Computed values

V6CN3 (space group R3); DFT (r2SCAN) (remark: metallic, and in good metals electrons carry most of the heat); bulk modulus divided by modulus of rigidity: 2.04; longitudinal sound velocity: 8.94 km s⁻¹; shear-wave speed cs: 4.87 km s⁻¹; average elastic wave velocity vm: 5.43 km s⁻¹; Debye temp.: 755 K; minimum lattice thermal conductivity κ_min: 2.3 W/m-K
NpTeI (space group Pmmn); r2SCAN+rVV10; formation energy per atom: -1.3 eV per atom